Within optB88-vdW//rev-vdW-DF2, H transfer to the surface (SiH3Cl* → SiH2Cl* + H*) on the Si-terminated C54-TiSi2(111) slab with a preadsorbed Si adlayer of 8.8 atoms nm⁻² (cell cross-section 1.36 nm^2) (remark: not checked against measurements) is found to have a reaction energy for separately adsorbed reactants and products of -0.45 eV.
AlHF2(ads) → AlF2(ads) + H(ads) on CoAl(110) with mixed Al/Co termination was studied in r2SCAN+rVV10//rev-vdW-DF2 (remark: the same calculation in rev-vdW-DF2 missed its lab check; the slab's lower magnetic state isn't used), where its forward barrier E_a,fwd, referenced to the adsorbed reactant equals 0.04 eV and its E_TS − E(gas-phase reactant) equals -3.01 eV.
Within detailed balance with unit sticking on rev-vdW-DF2, SiClF3 adsorbed on Si-terminated ZrSi2(021) (axes c < a < b) (remark: this method missed its lab check on binding energies) is found to have a log10 k_des (s⁻¹) at 200 °C of 13.6, a log10 k_des (s⁻¹) at 300 °C of 13.8 and a log10 k_des (s⁻¹) at 400 °C of 14.0.
One HF molecule in FSG (SiOF) with 7 at.% F (modeled as Si36F8O68) (guest in the most stable position of one cell, its centre 2.61 Å from the nearest atom of the empty glass, nearest guest–host pair H–O at 1.71 Å) was studied in r2SCAN+rVV10 (remark: not checked against measurements; the glass is a bond-switching model), where its dissolution energy (referenced to the free gas, negative if favorable) equals -0.49 eV and its zero-point energy (ZPE) contribution to the energy of solution equals 0.08 eV.
Within RPBE, a single adatom of Ru on Co(0001) with one quarter of its top-layer sites taken by Sn (remark: the added element's arrangement is assumed) is found to have an energy change for site exchange with a surface atom of -1.025 eV.
gaseous BMeF (name: fluoro(methyl)boron) was studied in ωB97M-V//ωB97X-D3(BJ), where its proportion of B 2p character in the extra electron's orbital in the optimised anion structure equals 38 %, its proportion of B 2s character in the extra electron's orbital in the optimised anion structure equals 30 %, its proportion of H 1s character in the extra electron's orbital in the optimised anion structure equals 6 %, its proportion of F 2p character in the extra electron's orbital in the optimised anion structure equals 5 %, its contribution from outside the free atoms' occupied shells to the extra electron's orbital in the optimised anion equals 16 % and its RMS radius of the excess-electron orbital in the relaxed anion equals 2.0 Å.
Within scalar-relativistic r2SCAN, a single gas-phase pair of neutral Ta atoms (lowest electronic state found, unrestricted calculation) is found to have a total spin squared ⟨S²⟩ at an interatomic distance of 0.4 Å of 2.01, a total spin squared ⟨S²⟩ at an interatomic distance of 0.45 Å of 2.01, a total spin squared ⟨S²⟩ at an interatomic distance of 0.5 Å of 1.01, a total spin squared ⟨S²⟩ at an interatomic distance of 0.6 Å of 0.00, a total spin squared ⟨S²⟩ at an interatomic distance of 0.7 Å of 0.00 and a total spin squared ⟨S²⟩ at an interatomic distance of 0.8 Å of 0.00.
An In atom (bonded to 5 O; to 6 O without the defect; 2.44 Å from the defect) at an O vacancy (charge +2; the missing O was bonded to 3 In and 1 Zn; nearest metals In at 2.4 Å, In at 2.4 Å, In at 2.5 Å, Zn at 2.5 Å and Zn at 3.2 Å) in a-InGaZnO (In:Ga:Zn = 4:1:1) was studied in HSE06 on r2SCAN geometries (remark: such values missed their lab check, which had only other elements; a learned potential made the glass), where its C_Q(¹¹⁵In) equals -109 MHz.
RuO3(a) → RuO2(a) + O(a) on the Ru(0001) surface with a preadsorbed nitrogen density of 5.9 atoms/nm² (cell cross-section 1.02 nm^2) was studied in RPBE//rev-vdW-DF2, where its forward barrier E_a,fwd, referenced to the adsorbed reactant equals 0.21 eV, its reverse activation barrier from the separately adsorbed products equals 0.62 eV and its change in transition-state energy from the clean surface, with both energies relative to the gas equals 1.14 eV.
The band of the C-O stretch of CO bonded to Mo (the lower in wavenumber of 2 such; 2 modes per cell) at the reacting site after the step Mo(CO)6 → Mo(CO)5* + CO on hydroxylated m-HfO2(-111) (2.3 terminal OH and 2.3 μ-OH per nm²) (supercell cross-section 1.3 nm²) was studied in r2SCAN+rVV10 (remark: not checked against measurements; the product may have lower forms), where its IR intensity per cell from the dynamic dipole normal to the surface equals 290 km/mol.
the gas-phase ion-pair formation e⁻ + SiMe2F(NHSiMe3) → SiMe2(NHSiMe3)⁺ + F⁻ + e⁻ was studied in B2GP-PLYP-D3(BJ)//ωB97X-D3(BJ) (remark: not checked against measurements), where its 0 K thermochemical limit for the reaction equals 8.91 eV.
Within PBEsol on HSE06 geometries, Si-site Cr in β-Si3N4 (charge -2, spin 2, about Cs symmetry, nucleus: N with 2 Si at 1.66 Å and 1 Cr at 1.96 Å, 1.96 Å from the atom with the most spin) is found to have a ¹⁴N isotropic hyperfine coupling constant of -3.25 MHz, a dipolar hyperfine coupling T of ¹⁴N (A∥ = A_iso + 2T) of 0.46 MHz and a local spin population from Voronoi analysis of 0.077 electrons.
Within r2SCAN+rVV10, a top Al atom (originally bonded to 4 F and 2 O) carrying 2 hfac (the surface has 2 F fewer) on glassy AlOF (1.39 nm² supercell with the surface rebuilt) (remark: a state may be metastable; one site of one small amorphous model) is found to have a q_Bader(Al) of 2.62 e, a sum of the Bader charges of the ligands of -1.78 e, an outward displacement of the Al atom of -0.14 Å, a shortest Al-surface bond distance, d_min of 1.78 Å and a number of remaining Al–surface bonds of 4.
the gas-phase electron-impact dissociative ionization e + BClBr → BBr⁺ + Cl + 2e was studied in PBE0-D3(BJ)//ωB97X-D3(BJ) (remark: not checked against measurements), where its 0 K thermochemical limit for the reaction equals 13.31 eV.
Within HSE06 on r2SCAN+rVV10 geometries, the Ruddlesden–Popper (RP) compound Sr2TiO4 (coherent (001) epilayer on SrRuO3 substrate, SG I4/mmm) (remark: not checked against measurements) is found to have a theoretical band gap E_g of 3.50 eV.
wurtzite GaN co-doped with Be (12.5% of cation sites) and Si (12.5% of cation sites) (fully relaxed Ga36Be6Si6N48 supercell, one special quasi-random structure) was studied in r2SCAN+rVV10, where its crystallographic density equals 5.580 g cm⁻³, its effective polar phonon frequency perpendicular to c equals 572 cm^-1 and its effective IR-active phonon frequency for E ∥ c equals 538 cm^-1.